Computed values

With r2SCAN, we obtain for a neutral magnesium monovacancy (next to 3 S and 1 Se) in Mg2Cd2S3Se (Cm, no. 8) (pure-element reservoirs, 32-atom supercell) a formation energy E_f of 5.86 eV.